Simulation summary

With r²SCAN, we obtain for ZnSe (F-43m) at a substitutional Ga doping level of 6.9×10²⁰ cm⁻³ (Zn-site dopant fraction x = 3.12%) (periodic doping, neutral charge state, lattice vectors held at pristine r2SCAN values, -43m symmetry at the dopant) (remark: not checked against measurements) an average first-shell distance around gallium of 2.562 Å, an off-centre displacement of gallium of 0.00 Å, a magnetic moment per dopant atom of 0.92 μ_B and a ⟨dNN⟩ of the replaced atom in the pure host of 2.454 Å.